Simulation summary

With DFT (r2SCAN), we obtain for Sr3Cu2In3 [C2/m] an ε2^inter(3 eV) of 5.4 and an ε2^inter(5 eV) of 4.0.